First-principles data

Calculations on YLa5C3Se3 (space group Cm) with HSE (remark: doubtful) yield an orientationally averaged effective hole mass (harmonic average) of 0.782 m₀.
Calculations on SnPt4Zr4GeSi2 (space group Pm) with GGA-PBEsol yield an orientationally averaged effective hole mass (harmonic average) of 0.493 m₀.
With r²SCAN, we obtain for Be3MgGe4P8 (space group C2) an orientationally averaged effective hole mass (harmonic average) of 0.313 m₀, a 50th-percentile optical transition energy of 4.858 eV and a ΔE_mix vs. I-42d MgGeP2 and I-42d BeGeP2 of 39.28 meV per atom.
With r2SCAN+D3(BJ), we obtain for La2H4BrCl (space group P2/m) an orientationally averaged effective hole mass (harmonic average) of 0.533 m₀ and a ΔE_mix vs. R-3m LaH2Br and R-3m LaH2Cl of 0.468 meV per atom.
With GGA-PBEsol, we obtain for PbGe11O16 (space group C222) an orientationally averaged effective hole mass (harmonic average) of 1.012 m₀ and a ΔE_mix vs. P42/mbc Pb3O4 and P42/mbc Ge3O4 of 87.73 meV per atom.
With rVV10, we obtain for CdSr2O3 (space group Immm) (remark: doubtful) an orientationally averaged effective hole mass (harmonic average) of 1.138 m₀.
With MVS, we obtain for ScTaN2O (space group Ima2) an orientationally averaged effective hole mass (harmonic average) of 0.432 m₀.
Calculations on Sn2SrCs2Se4 (space group C2/m) with GGA-PBEsol (remark: doubtful) yield an orientationally averaged effective hole mass (harmonic average) of 0.551 m₀.
Calculations on HgCaO2 (space group P63/mmc) with GGA-PBEsol yield an orientationally averaged effective hole mass (harmonic average) of 1.171 m₀, an arithmetic mean of the Voigt and Reuss shear moduli of 18.20 GPa, an E_VRH of 50.51 GPa, a single-crystal elastic constant C11 of 95.77 GPa and a single-crystal elastic constant C12 of 38.60 GPa.
With rVV10, we obtain for a sheet of TeSe2 (space group C2/m) (3 layers) an orientationally averaged effective hole mass (harmonic average) of 0.203 m₀.
Calculations on a sheet of Bi2Sb4Se3Te6 (space group Cm) (2 layers) with r2SCAN+D3(BJ) yield an orientationally averaged effective hole mass (harmonic average) of 0.459 m₀.
Calculations on Ga2Se5 (space group I4/m) with HLE17 (remark: doubtful) yield an orientationally averaged effective hole mass (harmonic average) of 0.934 m₀.
With MS1, we obtain for PdZrHfS6 (space group P1) an orientationally averaged effective hole mass (harmonic average) of 1.345 m₀.
With GGA-PBEsol, we obtain for GaAlS2Se (space group Cc) (remark: doubtful) an orientationally averaged effective hole mass (harmonic average) of 1.948 m₀.
Calculations on TiCaBaSe4 (space group P21/m) with GGA-PBEsol (remark: doubtful) yield an orientationally averaged effective hole mass (harmonic average) of 1.036 m₀.
With TASK, we obtain for BeCsCl3 (space group C2/m) (remark: doubtful) an orientationally averaged effective hole mass (harmonic average) of 5.063 m₀.